(100)-oriented orthorhombic Ga2Pd2Ba3 surface (space group Immm, orthorhombic), 6.5 Å film by DFT-r2SCAN => surface energy 0.62 J/m2
(11-20)-oriented rhombohedral PtCoIr2 surface (space group R3m, rhombohedral), 6.7 Å film by DFT-r2SCAN (remark: doubtful) => surface energy 2.54 J/m2
(100)-oriented tetragonal AlCuPt2 surface (space group I4/mmm, tetragonal), 4.0 Å film by DFT-HSE06 (remark: doubtful: it includes the strain energy of another functional's geometry) => surface energy 1.88 J/m2
(0001)-oriented trigonal Al2YbGe2 surface (space group P-3m1, trigonal), 6.7 Å film by DFT-r2SCAN => surface energy 0.92 J/m2
(11-20)-oriented rhombohedral Pt3Co surface (space group R-3m, rhombohedral), 8.2 Å film by r²SCAN+rVV10 (remark: doubtful: it includes the strain energy of another functional's geometry) => surface energy 2.58 J/m2
(100)-oriented orthorhombic Sn3ScMg2 surface (space group Cmmm, orthorhombic), 6.7 Å film by DFT-PBEsol => surface energy 0.77 J/m2
(100)-oriented tetragonal PdCo6 surface (space group I4/mmm, tetragonal), 3.8 Å film by DFT-r2SCAN => surface energy 2.39 J/m2
(100)-oriented orthorhombic Sc2YN3 surface (space group Pmmn, orthorhombic), 6.5 Å film by DFT-r2SCAN => surface energy 2.43 J/m2
Ba2As (space group Fm-3m), (110) surface, 16.4 Å film by WC (remark: doubtful: it includes the strain energy of another functional's geometry) => surface energy 0.48 J/m2
AlB2-type HfB2 (space group P6/mmm), (10-11) surface, 10.6 Å film by DFT-HSE06 (remark: doubtful: it includes the strain energy of another functional's geometry) => surface energy 3.19 J/m2
(101)-oriented tetragonal Zn2AgY3 surface (space group P4/mmm, tetragonal), 6.7 Å film by DFT (LDA) (remark: doubtful: it includes the strain energy of another functional's geometry) => surface energy 1.68 J/m2
NiCuTe (space group P4/nmm), (001) surface, 5.8 Å film by SCAN+rVV10 (remark: doubtful: it includes the strain energy of another functional's geometry) => surface energy 0.63 J/m2
(100)-oriented orthorhombic disilver selenide surface (space group Pnma, orthorhombic), 10.5 Å film by DFT (LDA) (remark: doubtful: it includes the strain energy of another functional's geometry) => surface energy 0.42 J/m2
(101)-oriented tetragonal Sn2PdMg2 surface (space group I41/amd, tetragonal), 9.1 Å film by mBEEF (remark: doubtful: it includes the strain energy of another functional's geometry) => surface energy 0.69 J/m2
(100)-oriented orthorhombic Co2LaAsN surface (space group Cmcm, orthorhombic), 5.6 Å film by PET-OMat-S (machine-learned potential) => surface energy 1.33 J/m2
(11-20)-oriented hexagonal ScYCSe surface (space group P63mc, hexagonal), 5.4 Å film by DFT-PBEsol => surface energy 1.57 J/m2
(100)-oriented tetragonal CaLiAs surface (space group P4/nmm, tetragonal), 10.5 Å film by DFT (LDA) (remark: doubtful: it includes the strain energy of another functional's geometry) => surface energy 1.01 J/m2
(110)-oriented monoclinic Ge2SbTe4 surface (space group C2/m, monoclinic), 7.8 Å film by r²SCAN+SOC (remark: doubtful: it includes the strain energy of another functional's geometry) => surface energy 0.18 J/m2
(001)-oriented epsilon1-tricopper germanide surface, 9.0 Å film by DFT-HSE06 (remark: doubtful: it includes the strain energy of another functional's geometry) => surface energy 0.98 J/m2
(010)-oriented orthorhombic NiPt5 surface (space group Cmmm, orthorhombic), 17.4 Å film by SevenNet-0 (machine-learned potential) => surface energy 1.50 J/m2
(110)-oriented monoclinic Ta2Ti4C5 surface (space group C2/m, monoclinic), 4.4 Å film by AM05 (remark: doubtful: it includes the strain energy of another functional's geometry) => surface energy 3.36 J/m2
(001)-oriented monoclinic CoSc2SiGe surface (space group C2/m, monoclinic), 8.3 Å film by GAM (remark: doubtful: it includes the strain energy of another functional's geometry) => surface energy 1.38 J/m2
(101)-oriented tetragonal PbBaCl4 surface (space group P4/mmm, tetragonal), 8.2 Å film by DFT-PBEsol => surface energy 0.17 J/m2
(001)-oriented monoclinic Mo4V surface (space group C2/m, monoclinic), 10.7 Å film by HSE03 (remark: doubtful: it includes the strain energy of another functional's geometry) => surface energy 3.43 J/m2